Computed values

At the r²SCAN level, the (001) surface of La3RuSi3 (C2/m) (ending in La over Si and, on the other side, ending in LaSi over LaSi) shows a surface energy averaged over both terminations of 0.90 J/m2 and a mean surface stress (f$_{xx}$ + f$_{yy}$)/2 (tension positive) of 1.7 N/m.